{"compound": "Mo2Ru2CoIrSi6", "space_group": "Fmm2", "method": "rSCAN", "remark": "doubtful: it includes the strain energy of another functional's geometry", "heat of formation [eV per atom]": -0.31}
{"compound": "Cs2BiOF5", "space_group": "I4mm", "method": "DFT-r2SCAN", "heat of formation [eV per atom]": -2.35}
{"compound": "cubic TaNiCuAl", "space_group": "F-43m", "method": "DFT-PBEsol", "heat of formation [eV per atom]": -0.28}
{"compound": "In4I2BrCl", "space_group": "Cm", "method": "OFR2", "remark": "doubtful: it includes the strain energy of another functional's geometry", "heat of formation [eV per atom]": -0.68}
{"compound": "SrTiO3", "space_group": "R-3c", "method": "DFT-HSE06", "heat of formation [eV per atom]": -3.32, "experiment": "SrTiO3 (Pm-3m): formation enthalpy = -1672.4 kJ/mol, or -3.4666 eV/atom (298 K)"}
{"compound": "Ti3AlC", "space_group": "Pm-3m", "method": "GAM", "heat of formation [eV per atom]": -0.35}
{"compound": "RbScZnBr3Cl3", "space_group": "P1", "method": "r2SCAN+rVV10", "heat of formation [eV per atom]": -1.97}
{"compound": "tetragonal CaZn2Al2", "space_group": "P4/nmm", "method": "BEEF-vdW", "heat of formation [eV per atom]": -0.24}